Computed values

compound & space group & theory & result \\
\hline
Mg$_4$ZrTa$_3$N$_8$ & R$\bar{3}$m, no. 166 & r2SCAN & quadrupole coupling size (Ta) 430 MHz; highest NQR line (Ta) 85.9 MHz \\
Y$_5$PtGa$_2$ & Pbam, no. 55 & r2SCAN & resistivity times mean free path along worst axis 74.7 ×10⁻¹⁶ Ω m² \\